With RPA@r2SCAN, we obtain for ZnCN2 (space group R-3m) a formation energy per atom of -0.01 eV per atom.
With DFT (r2SCAN), we obtain for BiTeSe<sub>3</sub> (space group P2<sub>1</sub>/m) (pressurized to 1 GPa) a length of lattice vector a of 6.873 Å, a b-axis lattice constant of 4.340 Å, a c lattice constant of 10.52 Å, a ρ of 6.149 g/cc, an average nearest-neighbour interatomic distance of 2.726 Å and a minimum first-shell coordination distance d<sub>min</sub> of Se of 2.469 Å.
Calculations on LiAgMoO<sub>4</sub> (space group I-4) with DFT (PBEsol) (remark: without LO-TO splitting) yield a highest Γ-point phonon frequency of 864 1/cm.
With DFT (PBEsol), we obtain for ScGaGe (space group Cmcm) an average DOS within approximately ±0.2 eV of the Fermi level of 0.376 states/eV per atom, a Voigt–Reuss–Hill shear modulus of 40.64 GPa, a Young's modulus E in the Hill approximation of 105.7 GPa, a Poisson's ratio (Voigt–Reuss–Hill average) of 0.300, an aggregate compressional wave velocity V<sub>P</sub> of 4.924 km/s and a transverse wave speed c<sub>T</sub> in a polycrystalline solid of 2.632 km/s.
With DFT (PBEsol), we obtain for NaCuIn<sub>2</sub>Se<sub>4</sub> (space group Ama2) a mean atomic volume of 27.0 Å³/atom.
Calculations on Ag<sub>2</sub>CdGeSeTe<sub>3</sub> (space group P1) with DFT (r2SCAN) (remark: doubtful: a label or description may not fit the structure that was computed) yield a ρ of 5.837 g/cc and an average nearest-neighbour interatomic distance of 2.586 Å.
Calculations on RbSrRhF<sub>6</sub> (space group F-43m) with hybrid DFT (HSE06) yield a formation energy per atom of -2.78 eV per atom.
With DFT-LDA, we obtain for ScSbSe<sub>3</sub> (space group Cc) a directionally averaged hole effective mass (harmonic mean) of 0.408 m₀.
With DD-RSH-CAM, we obtain for C10H2F4O2S (space group P-1) (at 1 GPa) a theoretical smallest direct gap of 6.194 eV.
Calculations on RbMgLiTe<sub>2</sub> (space group I-4m2) with TM yield an electron effective mass m* of 0.38 m₀.
With HSE06+D3(BJ), we obtain for C<sub>5</sub>P<sub>4</sub> (space group R3c) an electron effective mass m* of 1.61 m₀.
Calculations on Sn<sub>2</sub>CdZnSe<sub>4</sub> (space group I-42m) with DFT (r2SCAN) yield a ρ of 4.844 g/cc, an average nearest-neighbour interatomic distance of 2.612 Å, a length of lattice vector a of 6.134 Å, a c lattice constant of 13.32 Å and a mean bond length between the Sn site and its 4 nearest neighbours of 2.906 Å.